Computed values

According to PBE+D3(BJ), Pb_Bi (site 2 of 2) in Bi2O2BrCl (space group Imma) (substituted fraction x = 1/8) has a lattice constant a of 5.524 Å, a lattice constant b of 5.556 Å, a lattice constant c of 15.65 Å, a mean distance from the doped site to its 4 nearest neighbours of 2.419 Å and a change in volume per atom of 0.757 %.